We ran r2SCAN on GaV8 [C2/m] and found that its shear modulus G is 55 GPa and its tensile modulus is 147 GPa.

When TaRuB [Pmma] is calculated with r²SCAN+rVV10, the shear modulus G is 159 GPa and the tensile modulus is 408 GPa.